First-principles data

[transition-state theory on rev-vdW-DF2//r2SCAN+rVV10] bare Cu(111), reaction TiI4 → TiI3* + I*, 0.88 nm² cell, gas at 10 Pa (remark: this method missed its lab check on sticking probabilities; the product can fall back, so it assumes a further step that takes 1 s): log10 of the net turnover frequency in s⁻¹ at 150 °C, neglecting competing reactions = 0.8, log10 of the net turnover frequency in s⁻¹ at 250 °C, neglecting competing reactions = 0.7, log10 of the net turnover frequency in s⁻¹ at 350 °C, neglecting competing reactions = 0.6, log10 of the net turnover frequency in s⁻¹ at 450 °C, neglecting competing reactions = 0.6
[r2SCAN+rVV10] non-crystalline HfO2 with 6.7 surface OH groups per square nanometer, reaction [C4H10O3Si]H* + HfCl4 → [C4H10O3Si]HfCl3* + HCl at a full inhibitor layer of butyltrihydroxysilane (bound by Si(nBu)(OH)3 + OH* → SiC4H11O3* + H2O; 4.2 per nm²), less one molecule per cell,, 1.19 nm² cell (remark: not checked against measurements; one patch of a glass that a learned potential made; the reference layer relaxed to a lower form): overall reaction energy, separated reactants to separated products = -0.11 eV
[optB88-vdW//r2SCAN+rVV10] bare Ru(0001), bis(ethylcyclopentadienyl)ruthenium adsorbed on a full inhibitor layer of CF3C2H4SH (bound by CF3C2H4SH → C3H4SF3* + ½ H2; 5.7 per nm²), less one molecule per cell,, 1.57 nm² cell (remark: not checked against measurements; the reference layer relaxed to a lower form): ΔE_ads for the molecularly adsorbed state (negative = stable) = -0.95 eV
[transition-state theory on optB88-vdW//r2SCAN+rVV10] bare TaN(100), cubic phase, distorted, reaction Ru(EtCp)2 → Ru(EtCp)* + EtCp* (Ru(EtCp)2 = bis(ethylcyclopentadienyl)ruthenium), 1.54 nm² cell, gas at 10 Pa (remark: r2SCAN+rVV10 missed its lab check on sticking probabilities; a higher saddle may lie on the way; a structure isn't fully relaxed; its electronic state is in doubt; the ideal slab's distortion is peculiar to this cell; the saddle may be that of another motion): Arrhenius activation energy of the reaction from the adsorbed state at 250 °C = 0.81 eV, log10 of the first-order rate constant for reaction of the adsorbed species, in s⁻¹, at 250 °C = 4.6, log10(k_rev/s⁻¹) at 250 °C = -7.8, log10 of the fraction of impinging molecules that react at 250 °C = -3.2
[optB88-vdW//r2SCAN+rVV10] disordered RuO2 layer on Ru(0001), with 3.8 OH per nm² (a model of ruthenium's native oxide), reaction Ru(EtCp)2 → C14H17Ru* + H* (by C-H scission; Ru(EtCp)2 = bis(ethylcyclopentadienyl)ruthenium) at a full inhibitor layer of butylphosphonic acid (bound by BuPO3H2 + OH* → PC4H10O3* + H2O; 3.8 per nm²), less one molecule per cell,, 1.57 nm² cell (remark: not checked against measurements; a higher saddle may lie on the way; an unconfirmed saddle; its electronic state is in doubt; one patch of a glass that a learned potential made; the reference layer relaxed to a lower form): transition-state level, with the zero of energy at the separated reactants = 1.10 eV, activation barrier relative to the adsorbed state = 2.35 eV, ΔE_TS, inhibited minus uninhibited surface, each at its best site = 1.63 eV
[HSE06-D3(BJ)//r2SCAN+rVV10] (101) surface of α-cristobalite SiO2 with 4.9 Si–H bonds per nm², reaction Si-H* + Hf(NEtMe)4 → Si-NEtMe* + HfH(NEtMe)3 (Hf(NEtMe)4 = tetrakis(ethylmethylamido)hafnium), 1.63 nm² cell (remark: r2SCAN+rVV10 missed its lab check on barriers; an unconfirmed saddle): activation barrier relative to the adsorbed state = 0.52 eV, transition-state level, with the zero of energy at the separated reactants = -0.34 eV
[transition-state theory on optB88-vdW//r2SCAN+rVV10] clean NiAl(110) surface, reaction MoO2Cl2 → MoO2Cl* + Cl* at a full inhibitor layer of butanethiol (bound by BuSH → C4H9S* + ½ H2; 6.5 per nm²), 0.92 nm² cell, gas at 10 Pa (remark: not checked against measurements; a product has no bond to the surface, and might desorb; an inhibitor lifts off the surface, over an unknown barrier; from a constrained structure, not a true saddle; includes a rearrangement of the surface; the inhibitors move aside, over an unknown barrier; the top may be a constrained point on the way into the layer; with estimated vibrations): log10(k_rev/s⁻¹) at 400 °C = 2.0
[transition-state theory on optB88-vdW//r2SCAN+rVV10] clean TiN(100) surface, reaction [C3H7O]* + MoCl5 → Cl* + [C3H7O]MoCl4 at a full inhibitor layer of isopropanol (bound by iPrOH → C3H7O* + ½ H2; 5.0 per nm²), 1.78 nm² cell, gas at 10 Pa (remark: not checked against measurements; each molecule is taken to wait as the bound ion; from a constrained structure, not a true saddle; the adsorbed precursor is ionized, so this holds only at about one per cell; the final products' energy is unknown; with estimated vibrations): log10 of the net turnover frequency in s⁻¹ at 250 °C, neglecting competing reactions = -18.0, log10 of the net turnover frequency in s⁻¹ at 400 °C, neglecting competing reactions = -11.6, log10 of the net turnover frequency in s⁻¹ at 550 °C, neglecting competing reactions = -9.0
[optB88-vdW//r2SCAN+rVV10] bare Co(0001), reaction CoCp2 → C10H9Co* + H* (by C-H scission; CoCp2 = bis(cyclopentadienyl)cobalt) at a full inhibitor layer of acetic acid (bound by AcOH → C2H3O2* + ½ H2; 6.8 per nm²), less one molecule per cell,, 1.47 nm² cell (remark: not checked against measurements; the inhibitors move aside, over an unknown barrier): transition-state level, with the zero of energy at the separated reactants = 0.40 eV, ΔE_TS, inhibited minus uninhibited surface, each at its best site = 1.41 eV, ΔE_rxn (separated reactants → adsorbed products) = 0.06 eV
[rev-vdW-DF2//r2SCAN+rVV10] non-crystalline Al2O3 with 7.2 surface OH groups per square nanometer, reaction [C2H3O2]* + MoO2(acac)2 → acac* + [C2H3O2]MoO2(acac)* (MoO2(acac)2 = bis(acetylacetonato)dioxomolybdenum) at a full inhibitor layer of acetic acid (bound by AcOH + OH* → C2H3O2* + H2O; 5.4 per nm²), less one molecule per cell,, 1.11 nm² cell (remark: not checked against measurements; from a constrained structure, not a true saddle; one patch of a glass that a learned potential made; the reference layer relaxed to a lower form; the slab has a lower form): transition-state level, with the zero of energy at the separated reactants = 1.48 eV, activation barrier relative to the adsorbed state = 2.36 eV
[transition-state theory on HSE06-D3(BJ)//r2SCAN+rVV10 (no better than guessing on published processes)] Cl-passivated Si(100)-2×1 surface (one Cl per dimer atom) relative to amorphous SiO2 with 4.1 OH groups per nm², initial uptake of bis(ethylbenzene)molybdenum with no inhibitor, precursor at 10 Pa (remark: r2SCAN+rVV10 missed its lab check on sticking probabilities; first steps on ideal surfaces, not a film's selectivity; one patch of a glass that a learned potential made; the limits are for a further step that takes 1 s or no time; the slab has a lower form; this approach missed its lab check on selectivity; uptake on Cl-terminated Si is rough; uptake on SiO2 is rough): log10 relative uptake rate (Cl-terminated Si vs. SiO2, 150 °C, lower limit) = -18.0, log10 relative uptake rate (Cl-terminated Si vs. SiO2, 250 °C, lower limit) = -14.8, log10 relative uptake rate (Cl-terminated Si vs. SiO2, 350 °C, lower limit) = -12.6, upper bound on log10 of the ratio of the uptake rate on Cl-terminated Si to that on SiO2 at 150 °C = -15.6, upper bound on log10 of the ratio of the uptake rate on Cl-terminated Si to that on SiO2 at 250 °C = -10.3, upper bound on log10 of the ratio of the uptake rate on Cl-terminated Si to that on SiO2 at 350 °C = -6.6
[r2SCAN+rVV10] bare W(110) surface, reaction [C4H9S]* + HfCpCl3 → Cl* + [C4H9S]Hf(C5H5)Cl2 (HfCpCl3 = trichloro(cyclopentadienyl)hafnium) at a full inhibitor layer of butanethiol (bound by BuSH → C4H9S* + ½ H2; 6.1 per nm²), less one molecule per cell,, 1.48 nm² cell (remark: not checked against measurements; from a constrained structure, not a true saddle; the reference layer relaxed to a lower form): transition-state level, with the zero of energy at the separated reactants = 1.10 eV, activation barrier relative to the adsorbed state = 1.65 eV